Computed values

Q: What does r2SCAN+rVV10 give for AuF₂ (Cmce)?
A: The stiffness coefficient c11 is 120 GPa, the stiffness coefficient c12 is 40.2 GPa, the stiffness coefficient c13 is 67.8 GPa, the stiffness coefficient c22 is 48.4 GPa, the stiffness coefficient c23 is 36.9 GPa and the stiffness coefficient c33 is 68.1 GPa.

Task: estimate the r2SCAN meta-GGA result for Er5Ni2In4 (Pbam).
Answer: stiffness coefficient c11 121 GPa, stiffness coefficient c12 46.1 GPa, stiffness coefficient c13 60.8 GPa, stiffness coefficient c22 141 GPa, stiffness coefficient c23 53.6 GPa and stiffness coefficient c33 102 GPa

Task: estimate the r2SCAN meta-GGA result for Au₆ZrSc (Pmm2).
Answer: stiffness coefficient c11 235 GPa, stiffness coefficient c12 104 GPa, stiffness coefficient c13 99.6 GPa, stiffness coefficient c22 185 GPa, stiffness coefficient c23 131 GPa and stiffness coefficient c33 242 GPa

Task: estimate the r2SCAN+rVV10 result for ordered FeTe₀.₇₅Se₀.₂₅ (P1).
Answer: stiffness coefficient c44 12.0 GPa, stiffness coefficient c55 28.0 GPa, stiffness coefficient c66 13.3 GPa, stiffness coefficient c14 -0.3 GPa, stiffness coefficient c15 -0.5 GPa and stiffness coefficient c16 -1.1 GPa

Task: estimate the r2SCAN meta-GGA result for In₆SrBa₅ (Immm).
Answer: stiffness coefficient c44 22.2 GPa, stiffness coefficient c55 10.2 GPa and stiffness coefficient c66 18.5 GPa

Task: estimate the r2SCAN+rVV10 result for Ba₂(ClO₂)₄·7H₂O (C2/c).
Answer: stiffness coefficient c11 49.1 GPa, stiffness coefficient c12 21.4 GPa, stiffness coefficient c13 18.5 GPa, stiffness coefficient c22 52.3 GPa, stiffness coefficient c23 26.7 GPa and stiffness coefficient c33 51.7 GPa

Q: What does r2SCAN meta-GGA give for Y₃Gd₅O₁₂ (I2₁2₁2₁)?
A: The stiffness coefficient c11 is 211 GPa, the stiffness coefficient c12 is 110 GPa, the stiffness coefficient c13 is 109 GPa, the stiffness coefficient c22 is 212 GPa, the stiffness coefficient c23 is 110 GPa and the stiffness coefficient c33 is 212 GPa.

Q: What does r2SCAN meta-GGA give for Mn3Pt5 (Cmmm)?
A: The stiffness coefficient c44 is 121 GPa, the stiffness coefficient c55 is 111 GPa and the stiffness coefficient c66 is 118 GPa.

Task: estimate the r2SCAN meta-GGA result for AgMg₃C₄O₁₂ (C2).
Answer: stiffness coefficient c11 151 GPa, stiffness coefficient c12 83.7 GPa, stiffness coefficient c13 83.1 GPa, stiffness coefficient c22 221 GPa, stiffness coefficient c23 50.0 GPa and stiffness coefficient c33 184 GPa

Task: estimate the r2SCAN meta-GGA result for InPt₂Ge (Pmmn).
Answer: stiffness coefficient c11 177 GPa, stiffness coefficient c12 96.2 GPa, stiffness coefficient c13 141 GPa, stiffness coefficient c22 328 GPa, stiffness coefficient c23 100 GPa and stiffness coefficient c33 173 GPa

Task: estimate the r2SCAN meta-GGA result for Li₂O₂ (Pnma).
Answer: stiffness coefficient c11 179 GPa, stiffness coefficient c12 3.3 GPa, stiffness coefficient c13 50.2 GPa, stiffness coefficient c22 253 GPa, stiffness coefficient c23 8.1 GPa and stiffness coefficient c33 183 GPa

Task: estimate the r2SCAN+U result for ReFeCa₂O₆ (P2₁/c).
Answer: stiffness coefficient c46 2.1 GPa